Computed values

formula; space group; functional; intensity reflection coefficient at 450 nm [%]; intensity reflection coefficient at 550 nm [%]; intensity reflection coefficient at 633 nm [%]; intensity reflection coefficient at 650 nm [%]
La4NBrCl4; C2/m; r2SCAN+rVV10; 13; 27; 44; 43